DFT results

* amorphous phase of InGaZnO4 (270 K/ps quench), In atom (bonded to 5 O at 2.05 to 2.20 Å), melt-quench model no. 4, without defects: HSE06 on r²SCAN geometries (remark: such values missed their lab check, which had only other elements; a learned potential made the glass) C_Q(¹¹⁵In) 291 MHz
* non-crystalline In-Ga oxide of metal composition In:Ga = 3:1, In atom (bonded to 5 O; to 6 O without the defect; 3.42 Å from the defect) at an O vacancy holding one H (charge +1; as H on metal; the missing O was bonded to 4 In; nearest metals In at 2.1 Å, In at 2.2 Å, In at 2.3 Å, In at 3.0 Å and Ga at 3.3 Å): LAK on r²SCAN geometries (remark: such values missed their lab check, which had only other elements; a learned potential made the glass) C_Q(¹¹⁵In) 270 MHz